Computed values

Within PBEsol on HSE06 geometries, the (Fe_{Ga}–Cd_{Ga}) defect complex in wurtzite GaN (charge -1, spin 5/2, about Cs symmetry, nucleus: Ga with 4 N at 1.94 to 1.95 Å, 3.19 Å from the atom with the most spin, mean of 2 alike) (remark: the isotropic part lacks core polarization) is found to have an isotropic hyperfine parameter a(⁶⁹Ga) of 9.19 MHz and an axial hyperfine coupling constant b of ⁶⁹Ga (with A∥ = a + 2b) of 1.11 MHz.
Vacancy-mediated Ta diffusion in Ni₂Al₃ (P3̄m1) (replacing nickel, with a nickel-site vacancy as its partner) was studied in PBEsol on r²SCAN geometries (remark: not checked against measurements; may not be converged with the cell's size), where its solute–vacancy binding energy (positive = attractive) equals 1.43 eV.
Within PBEsol ΔSCF on r²SCAN+rVV10 geometries, a C atom (in C2H6In; bonded to 3 H and In; one of 2 alike) of reacted InMe3 (split into C2H6In (on Ge) and CH3 (on Ge)) on Ge(100)-(2×1):H with H–Ge–Ge–H dimers (surface coverage 0.78 nm⁻²) (remark: not checked against measurements; other products may be lower) is found to have a C 1s core-level shift relative to C bonded to 3 H and In in gas-phase InMe3 of -0.98 eV.
Within binary-encounter-Bethe (BEB) theory on G0W0 levels//ωB97X-D3(BJ), gaseous GaH3(PMe3) (name: trihydrido(trimethylphosphine)gallium) (remark: not checked against measurements) is found to have an electron energy at the peak of the ionisation cross section of 69 eV.
Within LAK on r²SCAN geometries, β-Ga2O3 (C2/m) with V on 1.67% of the Ga sites (6.3×10²⁰ cm⁻³) (periodic array of neutral dopants, site beside 6 O, at the undoped r2SCAN lattice, no spin-orbit coupling) (remark: not checked against measurements) is found to have a calculated mean energy of the lowest spin-majority V d level within the gap, measured from the valence-band maximum of 1.95 eV, a calculated bottom of the lowest majority-spin V d level in the gap (above the valence band edge) of 1.95 eV, a calculated upper bound of the lowest majority-spin V d level within the band gap, measured from the VBM of 1.95 eV, a filling of the lowest majority-spin V d level in the forbidden gap of 100 % and a share on V of the lowest majority-spin V d level in the gap of 87 %.
Within r²SCAN+rVV10, the reaction O-H* + POCl3 → O-POCl2* + HCl (first ligand exchange) on α-cristobalite SiO2(101) with 4.9 single silanols per nm² (1.63 nm² cell) (remark: not checked against measurements) is found to have a reactant adsorption energy (negative if bound) of -0.68 eV, a ΔE from infinitely separated reactants to infinitely separated products of -0.88 eV, a reaction energy ΔE from non-interacting reactants to adsorbed products, desorption not included of -1.24 eV and an E_des of the gas-phase product of 0.36 eV.
Within r²SCAN, a free-standing [110] nanowire (d = 1.05 nm) of HfN (Fm3̄m) (modeled as a periodic Hf₁₂N₁₂ cell of 24 atoms) (remark: magnetic here, unlike the bulk, perhaps spuriously) is found to have a mean bond-length relaxation (d_relaxed − d_ideal)/d_ideal from the ideal cut of -1.6 % and a largest center-to-center distance between atoms across the nanowire of 9.6 angstrom.
A Zn atom (bonded to 4 O and 1 H; to 4 O without the defect; 1.74 Å from the defect) at an O vacancy holding two H (charge +2; as one H on metal and a hydroxyl; the missing O was bonded to 1 In, 1 Ga and 2 Zn; nearest metals Zn at 2.0 Å, Zn at 2.0 Å, In at 2.2 Å, Ga at 2.4 Å and Zn at 3.4 Å) in amorphous oxide with a metal composition of In:Ga:Zn = 1:1:2 was studied in LAK on r²SCAN geometries (remark: such values missed their lab check; a learned potential made the glass), where its C_Q (e²qQ/h) of ⁶⁷Zn equals 10.2 MHz.
Within CCSD(T)//ωB97X-D3(BJ), the gas-phase dissociation Fe(CO)3(NH3) → Fe(CO)2(NH3) + CO (remark: not checked against measurements; some of this molecule's thresholds have a large triples correction; spin-contaminated) is found to have a D_0 of 1.71 eV.
Within r²SCAN, Ir on Al's site in Al8SbAs7 (F-43m) (an ordered alloy, on the 16e site with 3 As + 1 Sb neighbours at a mean 2.49 Å) (remark: this charge state isn't settled) is found to have a Bader charge on Ir for defect charge state q = 0 of -0.39 e.
Within r²SCAN on r²SCAN+rVV10 geometries, an In atom (in CH3In; bonded to C, and to 2 N of the surface) of reacted InMe3 (split into CH3In (on N) and 2 × CH3 (on Si)) on bare β-Si₃N₄ (101̄0) surface (surface coverage 0.76 nm⁻²) (remark: other products may be lower) is found to have an In Bader charge (ground state) of 1.46 e, a Bader atomic charge q(In) in the core-hole final state, hole charge counted of 1.81 e and a Bader electrons gained by the adsorbate upon core-hole creation (overestimates the charge transfer) of 0.41.
the reaction HCHO* → HCO* + H* on Ru(0001) precovered with 1.3 dmpd per nm² (1.59 nm² cell, dmpd: 2,4-dimethylpentadienyl) was studied in r²SCAN+rVV10//rev-vdW-DF2 (remark: the same calculation in rev-vdW-DF2 missed its lab check on clean surfaces' barriers; any barrier to entering the layer is left out), where its transition-state level on the energy profile, with the gas-phase reactant as zero equals -1.41 eV.
Within rev-vdW-DF2, NH₃ on Ir(111) in the presence of preadsorbed Cp (1.9 × 10¹⁴ cm⁻²) (slab cell with a surface area of 1.61 nm²) (remark: this method missed its lab check on clean surfaces; the layer has a lower arrangement that the search missed; the clean surface's cell may differ in width) is found to have a shift in adsorption energy vs. the clean surface (positive if weaker) of 0.34 eV.
The (V_{O}–Ga_{Zr}) defect complex in baddeleyite (ZrO₂) (charge 0, spin 1/2, on the O site with 3 Zr at a mean 2.09 Å, about C1 symmetry, nucleus: Zr with 6 O at 2.04 to 2.28 Å, 3.48 Å from the atom with the most spin) was studied in PBEsol on HSE06 geometries (remark: not checked against measurements; this charge is never the stable one), where its CQ(⁹¹Zr) equals -53.1 MHz.
Si on Al's site next to interstitial O in α-Al2O3 (R-3c) (charge -1, C1 symmetry, atom: the defect's O, with 4 Al and 3 O as neighbours) was studied in r²SCAN, where its single-atom spring constant k_max along the stiffest direction with all other atoms clamped equals 32.8 eV/Å², its on-site force constant along the intermediate principal axis (all other atoms fixed) equals 20.3 eV/Å² and its lowest eigenvalue of the single-atom Hessian (all other atoms frozen) equals 18.5 eV/Å².
Within r²SCAN, Nb_{Ga} in ordered Ga₀.₇₅Al₀.₂₅P (P4̄3m) (alloy with ordered site occupancies) (remark: this charge state isn't settled) is found to have a nearest-neighbour distance dNN of Nb (neighbour: P), charge -1 of 2.46 angstrom and a Nb off-site displacement, q = -1 of 0.13 angstrom.